{"formula": "(111) B₆Co₂₀Mn₃ surface", "sg": "Fm3̄m", "case": "slab: large", "xc": "learned potential, on a structure that it relaxed and DFT didn't", "MLIP adsorption energy of F (MLIP-relaxed structure, no DFT relaxation) [eV]": -0.674}